Ni(tmeda)Cl₂* + AlH₃* → Ni(tmeda)Cl* + AlH₃Cl* on the Al-terminated Ni₂Al₃(101̄1) surface, tmeda: tetramethylethylenediamine by rev-vdW-DF2 (remark: an earlier saddle may be higher) => stretched Ni-Cl bond length in the TS geometry (bond breaking) 3.25 angstrom, Cl···Al distance in the TS geometry (bond making) 3.49 angstrom, ν‡ (magnitude of the imaginary frequency, fixed slab) 40 1/cm, net adsorbate charge at the transition state from Bader analysis -3.41 e, ZPVE correction to the forward barrier height -0.01 eV
bare 4H-polytype SiC(112̄0), surface Si atom (bonded to 3 C, and to O of the adsorbate; 0.1 Å below the adsorbate-free surface's top heavy atom) beside intact adsorbed EtOH, coverage = 0.93/nm2 by HSE06 ΔSCF on r2SCAN+rVV10 geometries (remark: at best metastable, as a reacted form is lower) => Si 2p3/2 core-level binding energy (CLBE, from the surface's pre-adsorption vacuum level, aligned to one measured peak) 105.77 eV, XPS chemical shift of Si 2p3/2 from the substrate component 0.21 eV
α-cristobalite SiO2(101) with 4.9 single silanols per nm², reaction O-H* + V(NEtMe)4 → O-V(NEtMe)3* + HNEtMe (first ligand exchange), 1.63 nm² cell by r2SCAN+rVV10 (remark: not checked against measurements) => E_ads of the unreacted molecule (negative = bound) -1.07 eV, reaction energy for the lowest-energy site found, between separated reactants and separated products -1.45 eV
wurtzite Zn₀.₆₇Mg₀.₃₃O doped with Ce (4.17% of cation sites), charge-compensated by cation vacancies (4.17% of cation sites), stress-free, Zn₂₈Mg₁₆Ce₂O₄₈ SQS supercell, one configuration by HSE06 on r2SCAN+rVV10 geometries (remark: this method missed its lab check) => computed band gap Eg (counting any defect levels) 3.26 eV
NH3 adsorbed on Ru(0001) precovered with 3.9 C2H5 per nm², 1.02 nm² cell by r2SCAN+rVV10//rev-vdW-DF2 (remark: the same calculation in rev-vdW-DF2 missed its lab check on clean surfaces) => ΔE_ads (negative for stable adsorption) -0.83 eV, change in adsorption energy relative to the clean surface (positive = weaker binding) 0.48 eV
vacuum-separated HfO₂ (1̄11) slab containing 6 cation layers and constructed from the monoclinic structure (space group P21/c), 2×1, no adsorbates, 2 Y_Hf + 1 V_O / 87 Å², dopants mid-film by r2SCAN+rVV10 (remark: not checked against measurements) => solution energy E_sol with respect to C-type Y₂O₃ and monoclinic HfO₂ 0.867 eV per Y, vacuum-level step change abs(ΔE_vac(doped) − ΔE_vac(undoped)) 0.21 eV
monoclinic Ga₂O₃, Ga vacancy adjacent to a F atom occupying an O lattice site, Ga site: 4-fold O coordination, mean distance 1.84 Å, O site: 3-fold Ga coordination, mean distance 1.91 Å, net moment 2 μB (q = 0) and 1 μB (q = -1) by HISS (remark: such values missed their lab check) => vertical optical emission energy, conduction band to defect, charge 0 before capture 2.03 eV, vertical excitation energy from the defect level to the CBM, initial charge state -1 5.03 eV
gaseous Ga(C5H7O3)3 (C5H7O3 has SMILES COC(=O)C=C(C)[O-]), of the crystal in space group P1̄, Z = 2 (primitive cell), hypothetical packing adopted from the Al analogue by rev-vdW-DF2 => lowest harmonic frequency ω_min 9 1/cm